Simulation summary

Crystal & Case & Functional & Remark & O-Al bond distance [Å] & r(O_surf–Si_ads) [Å] \\
\hline
amorphous Al2O3 surface with OH at an areal density of 7.2 nm⁻² & surface O atom (bonded to Al, and to Si of the adsorbate; 0.1 Å below the adsorbate-free surface's top heavy atom) beside the adsorbed product of the step O-H* + SiMe3(NMe2) → O-SiMe3* + HNMe2, coverage 0.90 per nm² & r2SCAN+rVV10 & one small patch, and a learned potential made the glass; the surface is metastable, as it has a lower form; the product may have lower forms & 1.70 & 1.62 \\